We ran r2SCAN on cubic VFe₄Pt intermetallic [F-43m] and found that its reflectance (λ = 450 nm) is 55 %, its reflectance (λ = 550 nm) is 59 %, its reflectance (λ = 633 nm) is 57 % and its reflectance (λ = 650 nm) is 58 %. When Rh2CrSb [I4/mmm] is calculated with r2SCAN, the reflectance (λ = 450 nm) is 52 %, the reflectance (λ = 550 nm) is 59 %, the reflectance (λ = 633 nm) is 61 % and the reflectance (λ = 650 nm) is 61 %. We ran r2SCAN on orthorhombic strontium magnesium gallium silicide (SrMgGa₂Si) [Imm2] and found that its reflectance (λ = 450 nm) is 58 %, its reflectance (λ = 550 nm) is 52 %, its reflectance (λ = 633 nm) is 49 % and its reflectance (λ = 650 nm) is 48 %. When tetragonal Y₂HfAl₉ intermetallic [P4/mmm] is calculated with r2SCAN, the reflectance (λ = 450 nm) is 57 %, the reflectance (λ = 550 nm) is 57 %, the reflectance (λ = 633 nm) is 54 % and the reflectance (λ = 650 nm) is 53 %. We ran r2SCAN on tetragonal Hf₄Rh₃Zn intermetallic [I4/mmm] and found that its reflectance (λ = 450 nm) is 38 %, its reflectance (λ = 550 nm) is 44 %, its reflectance (λ = 633 nm) is 52 % and its reflectance (λ = 650 nm) is 53 %. When cubic neodymium osmium antimonide (NdOs₄Sb₁₂) [Im-3] is calculated with r2SCAN, the reflectance (λ = 450 nm) is 52 %, the reflectance (λ = 550 nm) is 47 %, the reflectance (λ = 633 nm) is 46 % and the reflectance (λ = 650 nm) is 47 %. When Pd3Au2Zn [Cmmm] is calculated with r2SCAN, the reflectance (λ = 450 nm) is 53 %, the reflectance (λ = 550 nm) is 60 %, the reflectance (λ = 633 nm) is 64 % and the reflectance (λ = 650 nm) is 65 %. When TiIrGa2 [Cmcm] is calculated with r2SCAN, the reflectance (λ = 450 nm) is 51 %, the reflectance (λ = 550 nm) is 49 %, the reflectance (λ = 633 nm) is 55 % and the reflectance (λ = 650 nm) is 56 %. We ran r2SCAN on hexagonal LaRh₂Zn₃ intermetallic [P6/mmm] and found that its reflectance (λ = 450 nm) is 52 %, its reflectance (λ = 550 nm) is 57 %, its reflectance (λ = 633 nm) is 60 % and its reflectance (λ = 650 nm) is 62 %. When tetragonal BaMg₂PdAl intermetallic [P4/mmm] is calculated with r2SCAN, the reflectance (λ = 450 nm) is 55 %, the reflectance (λ = 550 nm) is 50 %, the reflectance (λ = 633 nm) is 46 % and the reflectance (λ = 650 nm) is 45 %. We ran r2SCAN on Au6In [R-3] and found that its reflectance (λ = 450 nm) is 52 %, its reflectance (λ = 550 nm) is 67 %, its reflectance (λ = 633 nm) is 82 % and its reflectance (λ = 650 nm) is 84 %. When cubic CaAu₇ intermetallic [Fm-3m] is calculated with r2SCAN, the reflectance (λ = 450 nm) is 59 %, the reflectance (λ = 550 nm) is 68 %, the reflectance (λ = 633 nm) is 75 % and the reflectance (λ = 650 nm) is 75 %. When ScNi2Zn [I4/mmm] is calculated with r2SCAN, the reflectance (λ = 450 nm) is 52 %, the reflectance (λ = 550 nm) is 47 %, the reflectance (λ = 633 nm) is 54 % and the reflectance (λ = 650 nm) is 55 %. We ran r2SCAN on Pd5Cu2Au [Immm] and found that its reflectance (λ = 450 nm) is 59 %, its reflectance (λ = 550 nm) is 64 %, its reflectance (λ = 633 nm) is 64 % and its reflectance (λ = 650 nm) is 65 %. We ran r2SCAN on tetragonal La₂RhCu₃Sn₄ intermetallic [P-4m2] and found that its reflectance (λ = 450 nm) is 44 %, its reflectance (λ = 550 nm) is 54 %, its reflectance (λ = 633 nm) is 56 % and its reflectance (λ = 650 nm) is 56 %. When tetragonal Mg₄Au intermetallic [I4/m] is calculated with r2SCAN, the reflectance (λ = 450 nm) is 85 %, the reflectance (λ = 550 nm) is 83 %, the reflectance (λ = 633 nm) is 81 % and the reflectance (λ = 650 nm) is 81 %. We ran r2SCAN+U on CeAc2CrO6 [Fm-3m] and found that its reflectance (λ = 450 nm) is 16 %, its reflectance (λ = 550 nm) is 16 %, its reflectance (λ = 633 nm) is 16 % and its reflectance (λ = 650 nm) is 17 %. We ran r2SCAN on monoclinic ScAgGa intermetallic [C2/m] and found that its reflectance (λ = 450 nm) is 40 %, its reflectance (λ = 550 nm) is 46 %, its reflectance (λ = 633 nm) is 51 % and its reflectance (λ = 650 nm) is 52 %. When Sr2RhPtIn4 [Amm2] is calculated with r2SCAN, the reflectance (λ = 450 nm) is 48 %, the reflectance (λ = 550 nm) is 46 %, the reflectance (λ = 633 nm) is 52 % and the reflectance (λ = 650 nm) is 55 %. We ran r2SCAN on monoclinic hafnium titanium nitride (Hf₂Ti₂N₃) [C2/m] and found that its reflectance (λ = 450 nm) is 55 %, its reflectance (λ = 550 nm) is 50 %, its reflectance (λ = 633 nm) is 46 % and its reflectance (λ = 650 nm) is 47 %. We ran r2SCAN on rhombohedral Mg₆Ga₁₂Sn intermetallic [R-3] and found that its reflectance (λ = 450 nm) is 78 %, its reflectance (λ = 550 nm) is 79 %, its reflectance (λ = 633 nm) is 79 % and its reflectance (λ = 650 nm) is 79 %. We ran r2SCAN on monoclinic In₅Ga₄Bi₂ intermetallic [C2/m] and found that its reflectance (λ = 450 nm) is 75 %, its reflectance (λ = 550 nm) is 74 %, its reflectance (λ = 633 nm) is 73 % and its reflectance (λ = 650 nm) is 74 %. We ran r2SCAN on tetragonal Ti₄Ru₅Sn intermetallic [P4/mmm] and found that its reflectance (λ = 450 nm) is 61 %, its reflectance (λ = 550 nm) is 57 %, its reflectance (λ = 633 nm) is 58 % and its reflectance (λ = 650 nm) is 57 %. We ran r2SCAN on orthorhombic La₂YRu intermetallic [Pnma] and found that its reflectance (λ = 450 nm) is 59 %, its reflectance (λ = 550 nm) is 57 %, its reflectance (λ = 633 nm) is 56 % and its reflectance (λ = 650 nm) is 57 %. We ran r2SCAN on orthorhombic Ca₄PdCu₃ intermetallic [Pmm2] and found that its reflectance (λ = 450 nm) is 49 %, its reflectance (λ = 550 nm) is 63 %, its reflectance (λ = 633 nm) is 64 % and its reflectance (λ = 650 nm) is 64 %. When tetragonal magnesium manganese ruthenium carbide (MgMnRu₂C) [P4/mmm] is calculated with r2SCAN, the reflectance (λ = 450 nm) is 50 %, the reflectance (λ = 550 nm) is 48 %, the reflectance (λ = 633 nm) is 50 % and the reflectance (λ = 650 nm) is 51 %. We ran r2SCAN on hexagonal SrCu₂In₃ intermetallic [P6/mmm] and found that its reflectance (λ = 450 nm) is 60 %, its reflectance (λ = 550 nm) is 65 %, its reflectance (λ = 633 nm) is 65 % and its reflectance (λ = 650 nm) is 66 %. We ran r2SCAN on tetragonal Ca₄Zn intermetallic [P-42₁c] and found that its reflectance (λ = 450 nm) is 64 %, its reflectance (λ = 550 nm) is 71 %, its reflectance (λ = 633 nm) is 75 % and its reflectance (λ = 650 nm) is 76 %. When Mg2HfRh5B2 [P4/mbm] is calculated with r2SCAN, the reflectance (λ = 450 nm) is 45 %, the reflectance (λ = 550 nm) is 48 %, the reflectance (λ = 633 nm) is 49 % and the reflectance (λ = 650 nm) is 49 %. When orthorhombic Sc₂PtAl intermetallic [Pmm2] is calculated with r2SCAN, the reflectance (λ = 450 nm) is 45 %, the reflectance (λ = 550 nm) is 49 %, the reflectance (λ = 633 nm) is 49 % and the reflectance (λ = 650 nm) is 50 %. We ran r2SCAN on tetragonal CaCu₂Al₂ intermetallic [P4/nmm] and found that its reflectance (λ = 450 nm) is 65 %, its reflectance (λ = 550 nm) is 71 %, its reflectance (λ = 633 nm) is 75 % and its reflectance (λ = 650 nm) is 74 %. When hexagonal Pd₂PTe₂ [P6₃/mmc] is calculated with r2SCAN+rVV10, the reflectance (λ = 450 nm) is 62 %, the reflectance (λ = 550 nm) is 70 %, the reflectance (λ = 633 nm) is 66 % and the reflectance (λ = 650 nm) is 66 %.